First-principles data

rhombohedral GaAl6Sb7 [R3m] by GGA-PBEsol → calculated direct band gap 0.678 eV